Simulation summary

formula  space group  system  theory  remark  E_form [eV]
Al3AsP2  P3m1  neutral Al on the P site (site 1 of 2), 24-atom cell, from the pure elements  PBEsol+D3(BJ)  doubtful: it includes the strain energy of another functional's geometry  3.89